Formula & Symmetry & Case & Theory & E$_{vac}$ − E$_F$ [eV] \\
\hline
(1 1 0) tetragonal Nb$_3$IrPt$_2$ surface & P4/mmm & 7.9 Å thick & r2SCAN & 4.48 \\
rhombohedral V$_2$CAs$_2$ & R-3m & ultrathin sheet, 2L & r2SCAN+rVV10 & 5.24 \\
La2IrPd & Amm2 & (010) surface, 7.9 Å film & r2SCAN & 2.75 \\
hexagonal tantalum arsenide (TaAs) & P6$_3$/mmc & (10-10) slab, 14.4 Å thick & HLE17 & 5.30 \\
ThSe & Pm-3m & (110) surface, 10.2 Å film & HSEsol & 2.31 \\
(1 1 0) tetragonal Ca$_5$Mg$_4$Y surface & P4/mmm & 10.9 Å thick & r2SCAN & 3.00 \\
(1 1 0) cubic VWMoRu surface & F-43m & 6.5 Å thick & PBEsol & 4.81 \\
(1 0 0) tetragonal IrNi surface & I4$_1$/amd & 3.6 Å thick & vdW-DF-C09 & 4.94 \\